Computed values

formula & symmetry & theory & E_form [eV/atom] \\
\hline
Ta2RhIrGe2 & Pm & r²SCAN & -0.7 \\
trigonal Cl3IMg2 & P-3m1 & r2SCAN+rVV10 & -2.0 \\
N2H9InP2O8 & Fdd2 & r²SCAN & -1.4 \\
monoclinic As2BiLa6Te3 & C2/m & r2SCAN+rVV10 & -1.8 \\
tetragonal PPd4 & I4_1/a & r²SCAN & -0.4 \\
orthorhombic ClO8Si2Y3 & Pnma & r²SCAN & -3.5 \\
monoclinic CaF5V & C2/c & r2SCAN+U & -3.7 \\
monoclinic C2H7BaO8P & P2_1/c & r2SCAN+rVV10 & -1.5 \\
tetragonal GeMnPd5 & P4/mmm & r²SCAN & -0.4 \\
monoclinic C8H11FeO5 & P2_1/m & r2SCAN+rVV10 & -0.6 \\
Sr3Mg7Pt4 & C2/m & r²SCAN & -0.7 \\
Ra3GaO5 & I4/mcm & r²SCAN & -2.4 \\